Computed values

Formula; Space group; Case; Theory; Remark; Highest-frequency Γ mode without LO–TO splitting [cm⁻¹]
Mn3FeAl4; P4/mmm; biaxial ε∥ = +1.5%, (110) plane; PBEsol; without LO-TO splitting; 360